At the DFT (PBEsol) level, orthorhombic GeSiCSn [No. 31] (uniaxial [001] strain of -1%) shows a volume per atom of 18.1 Å³/atom.